First-principles data

Task: estimate the SCAN result for rhombohedral BC2V6 (R-3) (remark: doubtful: it includes the strain energy of another functional's geometry).
Answer: ΔH_mix relative to CV2 (P-3m1) and BV2 (P-3m1) 2.008 meV per atom